With PBEsol, we obtain for monoclinic BST50 (Cm) ((001)-plane biaxial strain: -1%) an E(ε) − E(0) of 1.229 meV/atom and a direction-averaged in-plane stress σ_ip (positive for tension) of -1.870 GPa. With PET-MAD-S 1.6 (machine-learned potential), we obtain for orthorhombic Ga₂AlAs₂Sb (Imm2) (uniaxial [100] strain of +0.75%) an E(ε) − E(0) of 0.443 meV/atom and a uniaxial stress (tension positive) of 0.735 GPa. Calculations on PbF2 (Fm-3m) (+2.4% biaxial strain in the (001) plane, other dimensions held) with PBE yield an E(ε) − E(0) of 8.579 meV/atom and a direction-averaged in-plane stress σ_ip (positive for tension) of 3.297 GPa. With MACE-MPA-0 (machine-learned potential), we obtain for rhombohedral bismuth ferrite (R3c) (uniaxial [0001] strain of +1%) an E(ε) − E(0) of 0.464 meV/atom and a uniaxial stress (tension positive) of 1.152 GPa. With PET-MAD-S 1.6 (machine-learned potential), we obtain for monoclinic Zr₂TiSnS₈ (C2/m) ((100)-plane biaxial strain: +2.4%) an E(ε) − E(0) of 5.735 meV/atom and a direction-averaged in-plane stress σ_ip (positive for tension) of 1.609 GPa. With PET-OMat-S (machine-learned potential), we obtain for GaAl4As5 (R3m) (-1% biaxial strain in the (11-20) plane) an E(ε) − E(0) of 2.032 meV/atom and a direction-averaged in-plane stress σ_ip (positive for tension) of -1.406 GPa. With SevenNet-l3i5 (machine-learned potential), we obtain for trigonal Pb₆SeTe₅ (P3̄m1) (uniaxial [112̄0] strain of -2%) an E(ε) − E(0) of 1.764 meV/atom and a uniaxial stress (tension positive) of -0.812 GPa. With rigid-ion Morse (force field), we obtain for tetragonal BaTiO3 (P4mm) (-2.4% biaxial strain in the (110) plane) (remark: doubtful) an E(ε) − E(0) of 16.84 meV/atom and a direction-averaged in-plane stress σ_ip (positive for tension) of -9.088 GPa. Calculations on In2PAs (P-4m2) (+1.2% shear strain between [110] and [001]) with PBEsol yield an E(ε) − E(0) of 0.402 meV/atom and a shearing stress (τ) of 0.470 GPa. With PET-MAD-S 1.6+D3(BJ) (machine-learned potential), we obtain for rhombohedral zinc metastannate (R3m) ((0001)-plane biaxial strain: -1.2%) an E(ε) − E(0) of 2.621 meV/atom and a direction-averaged in-plane stress σ_ip (positive for tension) of -2.790 GPa. Calculations on orthorhombic lithium manganese silicate (Fmm2) ((100)-plane biaxial strain: -0.5%) with MACE-MPA-0 (machine-learned potential) yield an E(ε) − E(0) of 0.226 meV/atom and a direction-averaged in-plane stress σ_ip (positive for tension) of -0.673 GPa. Calculations on orthorhombic Au₂Ag₇Sn₃ (Amm2) (shear strain of +2.4% between the [010] and [100] directions) with PET-OMAD-S (machine-learned potential) yield an E(ε) − E(0) of 0.370 meV/atom and a shearing stress (τ) of 0.332 GPa. Calculations on cubic Cd₃HgTe₄ (P4̄3m) ((001)-plane biaxial strain: +2%) with PET-OMat-S+D3(BJ) (machine-learned potential) yield an E(ε) − E(0) of 2.700 meV/atom and a direction-averaged in-plane stress σ_ip (positive for tension) of 0.674 GPa. With LDA, we obtain for orthorhombic Hg₂ZnTe₃ (Imm2) ((010)-plane biaxial strain: -0.75%) an E(ε) − E(0) of 0.892 meV/atom and a direction-averaged in-plane stress σ_ip (positive for tension) of -0.619 GPa. With PET-OMat-S (machine-learned potential), we obtain for half-Heusler niobium iron antimonide (shear strain of +2.25% between the [001] and [110] directions) an E(ε) − E(0) of 1.844 meV/atom and a shearing stress (τ) of 1.497 GPa. Calculations on L12 Ni3Fe (Pm-3m) (+2% biaxial strain in the (001) plane) with EAM (force field) yield an E(ε) − E(0) of 3.601 meV/atom and a direction-averaged in-plane stress σ_ip (positive for tension) of 2.340 GPa. With SevenNet-0+D3(BJ) (machine-learned potential), we obtain for tetragonal Hg₂ClI (I4mm) (uniaxial [110] strain of +3%) an E(ε) − E(0) of 2.011 meV/atom and a uniaxial stress (tension positive) of 0.646 GPa. With MEAM (force field), we obtain for rhombohedral Fe₂CoMn (R3m) ((0001)-plane biaxial strain: -1%) an E(ε) − E(0) of 2.274 meV/atom and a direction-averaged in-plane stress σ_ip (positive for tension) of -3.171 GPa. With PET-MAD-S 1.6 (machine-learned potential), we obtain for 2H-silicon carbide (P6₃mc) ((101̄0)-plane biaxial strain: -1.2%) an E(ε) − E(0) of 4.951 meV/atom and a direction-averaged in-plane stress σ_ip (positive for tension) of -6.410 GPa. With PBEsol, we obtain for rock-salt aluminum nitride (uniaxial [111] strain of +1%) an E(ε) − E(0) of 1.519 meV/atom and a uniaxial stress (tension positive) of 6.569 GPa. Calculations on trigonal CaCdZnS₃ (P3m1) ((0001)-plane biaxial strain: -2%) with PBE yield an E(ε) − E(0) of 5.826 meV/atom and a direction-averaged in-plane stress σ_ip (positive for tension) of -1.730 GPa. Calculations on Fe9PtPdNi (Amm2) (-4.5% biaxial strain in the (100) plane) with EAM (force field) yield an E(ε) − E(0) of 15.95 meV/atom and a direction-averaged in-plane stress σ_ip (positive for tension) of -5.649 GPa. With SevenNet-l3i5 (machine-learned potential), we obtain for orthorhombic PtNiSi₂ (Pmc2₁) ((100)-plane biaxial strain: -1.5%) an E(ε) − E(0) of 3.662 meV/atom and a direction-averaged in-plane stress σ_ip (positive for tension) of -2.877 GPa. Calculations on Ruddlesden-Popper Ba₂RuO₄ (uniaxial [100] strain of -1%) with MACE-MPA-0 (machine-learned potential) yield an E(ε) − E(0) of 0.465 meV/atom and a uniaxial stress (tension positive) of -0.943 GPa.